Task: estimate the HISS result for Ta$_5$Nb$_2$Ni$_6$ (10-11) in No. 166 (d$_{slab}$ = 12.5 Å) (remark: doubtful: it includes the strain energy of another functional's geometry).
Answer: surface energy γ 2.98 J m-2